## tetragonal ordered Ge$_{0.25}$Si$_{0.75}$ (P$\bar{4}$m2, No. 115), Ir on the Ge site (Ir$_{Ge}$), ordered phase of the alloy
r2SCAN with HSE06 band edges results
remark: spin-orbit coupling matters here, and is left out; less sure for a partly filled d or f shell; a charge may not be stable; this method missed its lab check
(−/0) charge transition level above the VBM: 0.84 eV
(−/0) charge transition level below the CBM: 0.08 eV

## a-HfO$_{2}$ (6.7 OH/nm²), reaction HfCl4 → HfCl3* + Cl* at a full inhibitor layer of butanethiol (bound by BuSH + OH* → C4H9S* + H2O; 3.3 per nm²), cell footprint 1.19 nm², gas pressure set to 10 Pa
transition-state theory on rev-vdW-DF2//r2SCAN+rVV10 results
remark: not checked against measurements; an unconfirmed saddle; one patch of a glass that a learned potential made; with estimated vibrations
log10 of the rate constant from the adsorbed state in s⁻¹ at 250 °C: 5.2

## α-cristobalite SiO2(101) with 4.9 single silanols per nm², etch step (*O)3SiBr + HF(g) → (*O)2SiBrF + *OH (HF breaking the Si-O back bond), 1.63 nm² cell
HSE06-D3(BJ)//r2SCAN+rVV10 with a CCSD(T) cluster correction results
remark: r2SCAN+rVV10 missed its lab check on barriers
activation energy E$_{a}$ with respect to the adsorbed reactant state: 1.77 eV
TS energy relative to isolated reactants: 1.20 eV
backward activation energy E$_{a}$,b: 0.41 eV
overall activation energy (maximum energy increase from any state to any subsequent state): 1.77 eV

## hydrogenated a-SiC containing 42 atom % H (Si$_{40}$C$_{44}$H$_{60}$ supercell), reaction Si-CH3 + NH3 → Si-NH2 + CH4 of one molecule with one Si-CH3 bond, at one 1.87 Å bond picked for a low transition state, with the attacked Si bonded to 1 H and 3 C, and the leaving C to 3 H and 1 Si at angles of 107°, 112° and 114° to the bond
r2SCAN on r2SCAN+rVV10 geometries results
remark: barely checked against measurements; the glass is a bond-switching model; probably about 0.2 eV too low, to judge by coupled cluster on molecules
transition-state energy relative to the gas-phase molecule and pristine glass: 2.04 eV
transition-state energy above the molecule's lowest state beside the bond: 1.86 eV

## subsurface interstitial N under the Al/Sc-terminated Al3Sc(111) surface, the most weakly bound atom of an adsorbed layer of 4.6 N atoms/nm² (4 per cell), with the others left on the surface, most stable site up to 2.15 Å deep
rev-vdW-DF2 results
frequency ν of the softest of the three localized N modes with the host held fixed: 483 cm-1
middle of the three vibrational frequencies of N (host atoms fixed): 504 cm-1
N vibrational frequency (highest of three modes, frozen lattice): 521 cm-1

## wurtzite InN (P63mc), H on N's site, charge +2, no free-carrier scattering, 1e20 defects/cm³
HSE06 (partly with r2SCAN force constants) + T-matrix and Boltzmann transport results
remark: the same calculation in r2SCAN missed its lab check on dopants that give free carriers; the defect's scattering is probably a little low; rough, as an atom is too loosely held to be harmonic
mean phonon-defect scattering rate τ⁻¹ at 0.5 THz from the force-constant perturbation V$_{K}$ alone: 0.054 ns⁻¹
mean phonon-defect scattering rate τ⁻¹ at 1 THz from the force-constant perturbation V$_{K}$ alone: 2.8 ns⁻¹
mean phonon-defect scattering rate τ⁻¹ at 1.5 THz from the force-constant perturbation V$_{K}$ alone: 270 ns⁻¹
mean phonon-defect scattering rate τ⁻¹ at 2 THz from the force-constant perturbation V$_{K}$ alone: 34 ns⁻¹
mean phonon-defect scattering rate τ⁻¹ at 3 THz from the force-constant perturbation V$_{K}$ alone: 58 ns⁻¹
mean phonon-defect scattering rate τ⁻¹ at 4 THz from the force-constant perturbation V$_{K}$ alone: 69 ns⁻¹

## clean TiN(100) with adsorbed CO, not dissociated, surface concentration 0.86E14 cm-2
vdW-DF2 results
closest bonding distance of adsorbate C to surface Ti: 2.19 angstrom

## gas-phase reaction TiH4 + H2O → TiH3(OH) + H2
CCSD(T)//PBE0-D3(BJ) results
remark: not checked against measurements; the reactants first form a complex; the barrier from the reactants' complex may be much higher
single-step enthalpy of the transition state relative to separated reactants at 298 K: -60.2 kJ mol⁻¹

## hexagonal hafnium (Hf) (P6$_{3}$/mmc, No. 194), γ-line for a rigid shift of 1/3[$\bar{1}$2$\bar{1}$0] on the (10$\bar{1}$0) plane, ε$_{xx}$ = ε$_{yy}$ = −2%, with x and y in the plane
PBEsol on r2SCAN geometries results
remark: not checked against measurements
unstable stacking energy, atoms relaxed only perpendicular to the fault plane: 231 mJ/m²

## [CdCl$_{3}$(OH)(H$_{2}$O)]²⁻ anion in water, singlet trigonal-bipyramidal complex
B3LYP-D4/C-PCM with 12 explicit outer waters results
mean distance from cadmium to the coordinated chlorine atoms: 2.610 angstrom
mean Cd–O(hydroxido) bond length: 2.193 angstrom
mean cadmium–oxygen distance for inner-sphere water ligands: 2.505 angstrom
number of hydrogen bonds accepted from the solute by outer-shell water molecules: 3
number of HOH···solute hydrogen bonds from the outer waters: 11

## Ga dangling bond with two As and one O back-bond near the Al$_{2}$O$_{3}$/cation-terminated In$_{0.5}$Ga$_{0.5}$As(001) interface, 0.5 Å into the In0.5Ga0.5As from interface 1, the upper cation-terminated (001) face of In0.5Ga0.5As against Al2O3, total charge -1, reaction: Ga-H + H in a bond of the channel → bare Ga + H2
DFT-HSE06 results
remark: one path at one site in one model; the bonds that change differ from those named; not checked against measurements
forward reaction barrier: 0.50 eV
energy of the transition state relative to the final state: 0.32 eV
energy difference between final and initial states, E$_{f}$ − E$_{i}$: 0.18 eV

## amorphous multicomponent oxide with In, Ga and Zn cations in a mole ratio of 2:1:1, In atom (bonded to 4 O; to 5 O without the defect; 2.65 Å from the defect) at an O vacancy holding two H (charge 0; as two H on metals; the missing O was bonded to 4 In; nearest metals In at 1.9 Å, In at 2.4 Å, In at 2.6 Å, In at 3.5 Å and In at 3.6 Å)
DFT-r2SCAN results
remark: such values missed their lab check, which had only other elements; a learned potential made the glass; includes a lasting rearrangement of the glass
quadrupole coupling constant C_Q of ¹¹⁵In: -226 MHz
electric field gradient asymmetry parameter: 0.25

## reaction Rh(C2H4)2(Cp)* + O* → Rh(cyclo[CCHCHCHCH])(C2H4)2* + OH* on Rh(211)
r2SCAN+rVV10//rev-vdW-DF2 results
remark: this method puts whole depositions too far uphill; the slab's lower magnetic state isn't used
reaction energy with each species adsorbed separately: -1.70 eV

## Mo(110) slab with a p(2×1) array of O adatoms in threefold-coordinated hollows (½ monolayer), surface Mo atom (bonded to 2 O and 10 Mo, and to O of the adsorbate; 1.1 Å below the adsorbate-free surface's top heavy atom) beside reacted MeSO3H (split into CH3O3S (on Mo) and H (on O)), coverage 0.89 × 10¹⁴ cm⁻²
PBEsol ΔSCF on r2SCAN+rVV10 geometries results
remark: its lab check passed, but had no case like this; other products may be lower
Mo 3d5/2 core-level binding energy relative to E$_{F}$ (calibrated against one experimental peak): 228.35 eV
Mo 3d5/2 BE shift from the substrate signal: 0.45 eV

## β-gallium(III) oxide, As on the O site (As$_{O}$), O sublattice position coordinated by 3 Ga atoms, mean separation 1.91 Å, total spin magnetization 0 μB (charge state +1), 1 μB (charge state 0), metastable state of the +1 defect
HISS results
remark: a lower electronic state was found; one charge is never the lowest (negative U); one vibration describes it poorly; such values missed their lab check
S$_{HR}$ in charge state +1, from the geometry of charge state 0: 38
effective mode energy in charge state +1, one-dimensional +1/0 configuration coordinate: 47 meV
effective mode energy in charge state 0, one-dimensional +1/0 configuration coordinate: 41 meV

## (0001) face of ruthenium with 25% of its hcp hollows filled by oxygen in a 2×2 superstructure, surface Ru atom (bonded to 9 Ru, and to O of the adsorbate; 1.1 Å below the adsorbate-free surface's top heavy atom) beside intact adsorbed MoOCl4, coverage 0.99 × 10¹⁴ cm⁻²
r2SCAN+rVV10 results
remark: at best metastable, as a reacted form is lower
d$_{min}$(Ru–Ru): 2.62 angstrom
longest Ru-Ru bond distance: 2.73 angstrom
Ru–O(ads) bond length: 2.13 angstrom